DFT results

r2SCAN meta-GGA predicts that Ti on the Al site at the coincidence interface between RuAl(110) and Si-terminated 3C-SiC(111) (solute coverage 1 atom per 1.64 nm², 13:20 coincidence cell, 16.1° rotation, SiC strained 0.8% and -1.3%) (remark: not checked against measurements; an idealized interface, with no sites tried inside the SiC; the host has moments that may be an artifact) has a surface segregation energy of a substitutional solute from bulk RuAl onto the RuAl fracture surface (< 0 when bound) of -0.05 eV.